According to r2SCAN, an In atom (bonded to 5 O; 3.28 Å from the defect) at interstitial H (charge +1; as a hydroxyl; nearest metals Ga at 2.5 Å, Ga at 2.6 Å, In at 2.9 Å, In at 3.3 Å and Zn at 3.5 Å) in amorphous In-Ga-Zn-O (In:Ga:Zn = 1:3:2) (remark: not checked against measurements; a learned potential made the glass; without the cell's charged background, about 0.2 eV higher per unit of positive charge; with the core hole its sign may differ) has an initial-state In 1s binding-energy shift (relative to its element's mean in the defect-free film) of 0.01 eV and an initial-state In 1s binding-energy shift (relative to the same atom without the defect) of -0.07 eV.
According to r2SCAN, an In atom (with a share of the trapped electrons; neighbours O at 2.06, 2.13 and 2.20 Å; nearest metal Zn at 2.56 Å; 2.83 Å from the defect) at interstitial H (charge -1; as a hydroxyl; nearest metals Zn at 2.7 Å, In at 2.8 Å, In at 2.8 Å, In at 2.8 Å and Zn at 2.9 Å) in amorphous In-Ga-Zn-O (In:Ga:Zn = 5:1:3) (remark: not checked against measurements; a learned potential made the glass; it may ionize in a larger cell; metals trap two of the electrons, and in HSE06 such forms are almost never as stable as charge +1; includes a lasting rearrangement of the glass; without the cell's charged background, about 0.2 eV higher per unit of positive charge; with the core hole its sign may differ) has an initial-state In 1s binding-energy shift (relative to its element's mean in the defect-free film) of 0.19 eV and an initial-state In 1s binding-energy shift (relative to the same atom without the defect) of 0.61 eV.
At the r2SCAN level, an In atom (bonded to 7 O; 3.79 Å from the defect) at an O vacancy holding two H (charge 0; as two H on metals; the missing O was bonded to 4 In; nearest metals In at 2.1 Å, In at 2.2 Å, In at 2.6 Å, In at 2.6 Å and In at 3.5 Å) in amorphous In-Ga oxide (In:Ga = 2:1) (remark: not checked against measurements; a learned potential made the glass; with the core hole its sign may differ) shows an initial-state In 1s binding-energy shift (relative to its element's mean in the defect-free film) of -0.09 eV and an initial-state In 1s binding-energy shift (relative to the same atom without the defect) of 0.23 eV.
At the r2SCAN level, an In atom (bonded to 5 O; 3.12 Å from the defect) at interstitial H (charge +1; as a hydroxyl; nearest metals Zn at 2.3 Å, Zn at 2.4 Å, In at 2.6 Å, Zn at 2.7 Å and Ga at 2.9 Å) in low-density a-InGaZnO₄ model with ρ = 4.75 g·cm⁻³ (remark: not checked against measurements; a learned potential made the glass; without the cell's charged background, about 0.2 eV higher per unit of positive charge; with the core hole its sign may differ) shows an initial-state In 1s binding-energy shift (relative to its element's mean in the defect-free film) of 0.25 eV and an initial-state In 1s binding-energy shift (relative to the same atom without the defect) of 0.23 eV.
At the r2SCAN level, an In atom (bonded to 6 O; 3.28 Å from the defect) at interstitial H (charge -1; as a hydroxyl; nearest metals In at 2.4 Å, Ga at 2.5 Å, In at 2.5 Å, In at 2.7 Å and Ga at 3.0 Å) in amorphous In-Ga-O with In:Ga = 1:1 (remark: not checked against measurements; a learned potential made the glass; metals trap two of the electrons, and in HSE06 such forms are almost never as stable as charge +1; includes a lasting rearrangement of the glass; without the cell's charged background, about 0.2 eV higher per unit of positive charge; with the core hole its sign may differ) shows an initial-state In 1s binding-energy shift (relative to its element's mean in the defect-free film) of -0.30 eV and an initial-state In 1s binding-energy shift (relative to the same atom without the defect) of -0.25 eV.
At the r2SCAN level, an In atom (with a share of the trapped electrons; neighbours O at 2.08, 2.09, 2.18 and 2.25 Å; nearest metal In at 3.03 Å; 5.25 Å from the defect) at interstitial H (charge -1; as a hydroxyl; nearest metals In at 2.6 Å, In at 2.6 Å, In at 2.8 Å, In at 2.9 Å and In at 3.0 Å) in amorphous In-Ga-Zn oxide (In:Ga:Zn = 10:1:1) (remark: not checked against measurements; a learned potential made the glass; it may ionize in a larger cell; metals trap two of the electrons, and in HSE06 such forms are almost never as stable as charge +1; includes a lasting rearrangement of the glass; without the cell's charged background, about 0.2 eV higher per unit of positive charge; with the core hole its sign may differ) shows an initial-state In 1s binding-energy shift (relative to its element's mean in the defect-free film) of 0.41 eV and an initial-state In 1s binding-energy shift (relative to the same atom without the defect) of 0.28 eV.
According to r2SCAN, an In atom (bonded to 6 O; to 5 O without the defect; 2.47 Å from the defect) at interstitial H (charge -1; as a hydroxyl; nearest metals Zn at 2.4 Å, In at 2.5 Å, Zn at 2.6 Å, In at 2.6 Å and Zn at 2.8 Å) in amorphous In-Zn-O with In:Zn = 1:3 (remark: not checked against measurements; a learned potential made the glass; metals trap two of the electrons, and in HSE06 such forms are almost never as stable as charge +1; includes a lasting rearrangement of the glass; without the cell's charged background, about 0.2 eV higher per unit of positive charge; with the core hole its sign may differ) has an initial-state In 1s binding-energy shift (relative to its element's mean in the defect-free film) of -0.05 eV and an initial-state In 1s binding-energy shift (relative to the same atom without the defect) of 0.26 eV.
At the r2SCAN level, an In atom (bonded to 5 O; 3.55 Å from the defect) at interstitial H (charge -1; as H on metal; nearest metals In at 1.7 Å, Ga at 2.9 Å, In at 3.0 Å, In at 3.4 Å and In at 3.4 Å) in amorphous In-Ga-Zn-O (In:Ga:Zn = 3:1:2) (remark: not checked against measurements; a learned potential made the glass; usually not the lowest form at this charge; without the cell's charged background, about 0.2 eV higher per unit of positive charge; with the core hole its sign may differ) shows an initial-state In 1s binding-energy shift (relative to its element's mean in the defect-free film) of 0.35 eV and an initial-state In 1s binding-energy shift (relative to the same atom without the defect) of 0.02 eV.
At the r2SCAN level, an In atom (bonded to 5 O; 3.47 Å from the defect) at interstitial H (charge -1; as a hydroxyl; nearest metals In at 2.6 Å, Ga at 2.6 Å, In at 2.6 Å, Ga at 2.9 Å and Ga at 3.3 Å) in amorphous In-Ga-Zn-O (In:Ga:Zn = 1:2:1) (remark: not checked against measurements; a learned potential made the glass; metals trap two of the electrons, and in HSE06 such forms are almost never as stable as charge +1; includes a lasting rearrangement of the glass; without the cell's charged background, about 0.2 eV higher per unit of positive charge; with the core hole its sign may differ) shows an initial-state In 1s binding-energy shift (relative to its element's mean in the defect-free film) of 0.18 eV and an initial-state In 1s binding-energy shift (relative to the same atom without the defect) of 0.13 eV.
At the r2SCAN level, an In atom (bonded to 6 O; 3.61 Å from the defect) at interstitial H (charge -1; as H on metal; nearest metals In at 1.8 Å, In at 2.0 Å, Zn at 3.0 Å, Zn at 3.0 Å and Zn at 3.2 Å) in amorphous In-Ga-Zn-O (In:Ga:Zn = 1:1:4) (remark: not checked against measurements; a learned potential made the glass; usually not the lowest form at this charge; includes a lasting rearrangement of the glass; without the cell's charged background, about 0.2 eV higher per unit of positive charge; with the core hole its sign may differ) shows an initial-state In 1s binding-energy shift (relative to its element's mean in the defect-free film) of -0.49 eV and an initial-state In 1s binding-energy shift (relative to the same atom without the defect) of -0.11 eV.
According to r2SCAN, an In atom (bonded to 5 O and 1 H; to 6 O without the defect; 2.01 Å from the defect) at an O vacancy holding two H (charge +2; as one H on metal and a hydroxyl; the missing O was bonded to 2 In and 2 Zn; nearest metals In at 2.2 Å, In at 2.6 Å, Zn at 2.7 Å, Zn at 3.0 Å and In at 3.8 Å) in amorphous In-Ga-Zn oxide (In:Ga:Zn = 2:1:2) (remark: not checked against measurements; a learned potential made the glass; the structure isn't a minimum in HSE06; without the cell's charged background, about 0.2 eV higher per unit of positive charge; with the core hole its sign may differ) has an initial-state In 1s binding-energy shift (relative to its element's mean in the defect-free film) of 0.17 eV and an initial-state In 1s binding-energy shift (relative to the same atom without the defect) of 0.33 eV.
At the r2SCAN level, an In atom (bonded to 5 O; 3.96 Å from the defect) at interstitial H (charge +1; as a hydroxyl; nearest metals In at 2.3 Å, Zn at 2.5 Å, In at 2.6 Å, In at 2.6 Å and In at 2.9 Å) in amorphous In-Zn-O with In:Zn = 1:1 (remark: not checked against measurements; a learned potential made the glass; without the cell's charged background, about 0.2 eV higher per unit of positive charge; with the core hole its sign may differ) shows an initial-state In 1s binding-energy shift (relative to its element's mean in the defect-free film) of -0.22 eV and an initial-state In 1s binding-energy shift (relative to the same atom without the defect) of -0.02 eV.
According to r2SCAN, an In atom (bonded to 5 O; to 6 O without the defect; 3.64 Å from the defect) at interstitial H (charge -1; as H on metal; nearest metals In at 1.8 Å, In at 2.1 Å, Zn at 2.5 Å, Ga at 2.5 Å and Zn at 3.2 Å) in amorphous In-Ga-Zn-O (In:Ga:Zn = 4:2:3) (remark: not checked against measurements; a learned potential made the glass; usually not the lowest form at this charge; without the cell's charged background, about 0.2 eV higher per unit of positive charge; with the core hole its sign may differ) has an initial-state In 1s binding-energy shift (relative to its element's mean in the defect-free film) of 0.11 eV and an initial-state In 1s binding-energy shift (relative to the same atom without the defect) of 0.04 eV.
According to r2SCAN, an In atom (bonded to 5 O; 3.92 Å from the defect) at an O vacancy holding two H (charge 0; as two H on metals; the missing O was bonded to 3 In and 1 Ga; nearest metals In at 2.2 Å, In at 2.2 Å, In at 2.2 Å, Ga at 2.3 Å and In at 3.1 Å) in amorphous In-Ga-Zn-O (In:Ga:Zn = 4:1:1) (remark: not checked against measurements; a learned potential made the glass; with the core hole its sign may differ) has an initial-state In 1s binding-energy shift (relative to its element's mean in the defect-free film) of 0.05 eV and an initial-state In 1s binding-energy shift (relative to the same atom without the defect) of 0.10 eV.
According to r2SCAN, an In atom (neighbours O at 2.04, 2.06, 2.09 and 2.10 Å; nearest metal In at 3.29 Å; 2.84 Å from the defect) at interstitial H (charge +1; as a hydroxyl; nearest metals In at 2.7 Å, In at 2.8 Å, In at 3.1 Å, In at 3.2 Å and In at 3.2 Å) in In₂O₃ with an amorphous structure (remark: not checked against measurements; a learned potential made the glass; includes a lasting rearrangement of the glass; without the cell's charged background, about 0.2 eV higher per unit of positive charge; with the core hole its sign may differ) has an initial-state In 1s binding-energy shift (relative to its element's mean in the defect-free film) of 0.81 eV and an initial-state In 1s binding-energy shift (relative to the same atom without the defect) of 0.48 eV.
At the r2SCAN level, an In atom (bonded to 5 O; 3.57 Å from the defect) at an O vacancy holding one H (charge +1; as H on metal; the missing O was bonded to 1 In and 3 Ga; nearest metals Ga at 2.0 Å, In at 2.3 Å, Ga at 2.4 Å, Ga at 2.9 Å and In at 3.6 Å) in amorphous In-Ga-O with In:Ga = 1:5 (remark: not checked against measurements; a learned potential made the glass; without the cell's charged background, about 0.2 eV higher per unit of positive charge; with the core hole its sign may differ) shows an initial-state In 1s binding-energy shift (relative to its element's mean in the defect-free film) of 0.46 eV and an initial-state In 1s binding-energy shift (relative to the same atom without the defect) of 0.04 eV.
At the r2SCAN level, an In atom (bonded to 6 O; 2.52 Å from the defect) at interstitial H (charge +1; as a hydroxyl; nearest metals Ga at 2.4 Å, In at 2.5 Å, Ga at 2.5 Å, In at 2.5 Å and In at 2.6 Å) in amorphous In-Ga-O with In:Ga = 3:1 (remark: not checked against measurements; a learned potential made the glass; the structure isn't a minimum in HSE06; without the cell's charged background, about 0.2 eV higher per unit of positive charge; with the core hole its sign may differ) shows an initial-state In 1s binding-energy shift (relative to its element's mean in the defect-free film) of 0.25 eV and an initial-state In 1s binding-energy shift (relative to the same atom without the defect) of 0.06 eV.
At the r2SCAN level, an In atom (bonded to 6 O; 3.47 Å from the defect) at interstitial H (charge +1; as a hydroxyl; nearest metals Ga at 2.3 Å, Ga at 2.5 Å, Ga at 2.6 Å, In at 2.7 Å and In at 3.5 Å) in amorphous In-Ga-Zn-O (In:Ga:Zn = 2:2:1) (remark: not checked against measurements; a learned potential made the glass; includes a lasting rearrangement of the glass; without the cell's charged background, about 0.2 eV higher per unit of positive charge; with the core hole its sign may differ) shows an initial-state In 1s binding-energy shift (relative to its element's mean in the defect-free film) of 0.01 eV and an initial-state In 1s binding-energy shift (relative to the same atom without the defect) of 0.14 eV.
At the r2SCAN level, an In atom (neighbours O at 2.01, 2.11, 2.11, 2.14 and 2.24 Å; nearest metal Zn at 3.17 Å; 2.41 Å from the defect) at interstitial H (charge +1; as a hydroxyl; nearest metals In at 2.4 Å, Ga at 2.5 Å, Ga at 2.6 Å, Ga at 2.8 Å and Ga at 3.0 Å) in amorphous In-Ga-Zn-O (In:Ga:Zn = 1:4:1) (remark: not checked against measurements; a learned potential made the glass; without the cell's charged background, about 0.2 eV higher per unit of positive charge; with the core hole its sign may differ) shows an initial-state In 1s binding-energy shift (relative to its element's mean in the defect-free film) of 0.21 eV and an initial-state In 1s binding-energy shift (relative to the same atom without the defect) of 0.52 eV.
According to r2SCAN, an In atom (bonded to 5 O; to 6 O without the defect; 3.09 Å from the defect) at interstitial H (charge +1; as a hydroxyl; nearest metals In at 2.5 Å, In at 2.8 Å, In at 2.9 Å, In at 3.1 Å and In at 3.1 Å) in amorphous In-Ga-Zn-O (In:Ga:Zn = 3:1:1) (remark: not checked against measurements; a learned potential made the glass; without the cell's charged background, about 0.2 eV higher per unit of positive charge; with the core hole its sign may differ) has an initial-state In 1s binding-energy shift (relative to its element's mean in the defect-free film) of 0.38 eV and an initial-state In 1s binding-energy shift (relative to the same atom without the defect) of 0.30 eV.
According to r2SCAN, an In atom (neighbours O at 2.16, 2.16, 2.22 and 2.34 Å; H at 1.74 Å; nearest metal In at 3.15 Å; 1.74 Å from the defect) at an O vacancy holding one H (charge +1; as H on metal; the missing O was bonded to 1 In and 2 Ga; nearest metals In at 1.9 Å, Ga at 2.4 Å, Ga at 2.7 Å, Zn at 3.2 Å and Zn at 3.3 Å) in amorphous In-Ga-Zn-O (In:Ga:Zn = 2:1:1) (remark: not checked against measurements; a learned potential made the glass; without the cell's charged background, about 0.2 eV higher per unit of positive charge; with the core hole its sign may differ) has an initial-state In 1s binding-energy shift (relative to its element's mean in the defect-free film) of 0.25 eV and an initial-state In 1s binding-energy shift (relative to the same atom without the defect) of -0.04 eV.
According to r2SCAN, an In atom (bonded to 6 O; 3.56 Å from the defect) at an O vacancy holding two H (charge 0; as two H on metals; the missing O was bonded to 1 In and 3 Zn; nearest metals Zn at 1.9 Å, Zn at 1.9 Å, In at 2.1 Å, Zn at 2.2 Å and In at 3.6 Å) in amorphous In-Ga-Zn-O (In:Ga:Zn = 5:1:6) (remark: not checked against measurements; a learned potential made the glass; with the core hole its sign may differ) has an initial-state In 1s binding-energy shift (relative to its element's mean in the defect-free film) of -0.49 eV and an initial-state In 1s binding-energy shift (relative to the same atom without the defect) of -0.01 eV.